tetragonal thallium gallium telluride (TlGaTe2) (space group I4/mcm), (1 0 1)-oriented surface, film thickness 5.3 Å
functional: LAK
ionization potential: 4.96 eV

trigonal ordered Cd0.5Hg0.5Te(11-20) slab (space group P3m1), film thickness 9.2 Å
functional: PBEsol+D3(BJ)
remark: doubtful: it includes the strain energy of another functional's geometry
surface energy: 0.38 J/m2

monoclinic TaPtS3Se (space group Pm)
functional: DFT (LDA)
density of states within about 0.2 eV of the Fermi level: 0.556 states/eV per atom

BaSnF4 (space group P4/nmm), sheet, 1 layer
functional: PBE+D3
hole mass (harmonic mean over directions): 2.165 m_e